First-principles data

We ran r2SCAN meta-GGA on the recoil ejection of F from the surface of dimerized Si0.5Ge0.5(100) (2×1) precovered with one H per dimer atom and loaded with an additional 1.6 HF per nm² (F knocked outward at 0° to the surface normal, starting 0.23 Å below the highest atom, 1 F-Si bond to the substrate, 1.22 nm² supercell at 0 K) and found that its length of its F-Si bond to the surface (before the kick) is 1.60 Å and its Bader charge of the kicked F (before the kick) is -0.86 e.
When the recoil ejection of F from the surface of initially clean Si(100)-p(2×2) (asymmetric dimers) with 13.5 F/nm² added (outermost F atom with 1 F-Si bond to the surface, recoil along the outward surface normal, 1.18 nm² cell, 0 K) is calculated with r2SCAN meta-GGA, the length of its F-Si bond to the surface (before the kick) is 1.60 Å and the Bader charge of the kicked F (before the kick) is -0.84 e.